ScBN2 (No. 160)
functional: PET-OMat-S (machine-learned potential)
V/N: 10.2 A^3/atom

beta-NiMn, on the lattice of NiAl
functional: PET-OMat-S (machine-learned potential)
incompressibility: 410 GPa

MoSeTe (No. 187), +1.5% uniaxial strain along [1-100]
functional: PBE+D3(BJ)
V/N: 21.9 A^3/atom

Ga2HfZrP4F2 (Imm2), at 2 GPa
functional: PBEsol
V/N: 18.4 A^3/atom

ordered Y3Sc0.5In0.5N4 (No. 166)
functional: PBEsol
ΔEf: -1.64 eV/atom

Pb3SeTe2 (No. 187)
functional: PBEsol
ΔEf: -0.37 eV/atom

C14 Laves phase Fe2Ta, on the lattice of Fe2W
functional: PBE
remark: doubtful
mean density of states in a window of roughly ±0.4 eV centred on EF: 1.222 states/eV per atom
spin polarisation of the electronic states near the Fermi level: 1.53 %
largest on-site spin moment: 0.931 μB

Hg3SSeTe (Imm2)
functional: PET-OMat-S (machine-learned potential)
remark: without LO-TO splitting
highest-frequency Γ mode without LO–TO splitting: 200 1/cm